formula & symmetry & system & method & result \\
\hline
SnCuYSe$_{2}$S & #9 & -1.2% biaxial strain in the (100) plane & SevenNet-l3i5 (machine-learned potential) & energy difference ΔE with respect to the unstrained lattice 1.754 meV per atom; average in-plane stress (σ$_{xx}$ + σ$_{yy}$)/2 (tensile > 0) -0.987 GPa \\
ZnSn$_{2}$PbS$_{4}$ & #8 & +3% biaxial strain in the (100) plane & r²SCAN+SOC & energy difference ΔE with respect to the unstrained lattice 6.285 meV per atom; average in-plane stress (σ$_{xx}$ + σ$_{yy}$)/2 (tensile > 0) 1.256 GPa \\
Zn$_{3}$Cd$_{2}$Se$_{3}$Te$_{2}$ & #160 & +1% biaxial strain in the (11-20) plane & PBEsol & energy difference ΔE with respect to the unstrained lattice 1.501 meV per atom; average in-plane stress (σ$_{xx}$ + σ$_{yy}$)/2 (tensile > 0) 0.898 GPa \\
Ba2LiAuAs2 & P-6m2 & +2% biaxial strain in the (10-10) plane, other dimensions held & PET-OMat-S (machine-learned potential) & energy difference ΔE with respect to the unstrained lattice 6.759 meV per atom; average in-plane stress (σ$_{xx}$ + σ$_{yy}$)/2 (tensile > 0) 1.870 GPa \\
magnesium metasilicate post-perovskite & - & +1.12% shear strain between [010] and [100] & PET-OMat-S (machine-learned potential) & energy difference ΔE with respect to the unstrained lattice 0.182 meV per atom; shear stress component 0.638 GPa \\
HfSeH$_{2}$ & #31 & +1% uniaxial strain along [100] & r²SCAN+SOC & energy difference ΔE with respect to the unstrained lattice 0.799 meV per atom; uniaxial stress (+ tensile, − compressive) 2.123 GPa \\
CsFrAt$_{2}$ & #123 & +1.6% biaxial strain in the (001) plane, other dimensions held & PET-MAD-S 1.6 (machine-learned potential) & energy difference ΔE with respect to the unstrained lattice 1.510 meV per atom; average in-plane stress (σ$_{xx}$ + σ$_{yy}$)/2 (tensile > 0) 0.256 GPa \\
zirconium germanate & #141 & -1% biaxial strain in the (001) plane & optB88-vdW & energy difference ΔE with respect to the unstrained lattice 2.569 meV per atom; average in-plane stress (σ$_{xx}$ + σ$_{yy}$)/2 (tensile > 0) -3.460 GPa \\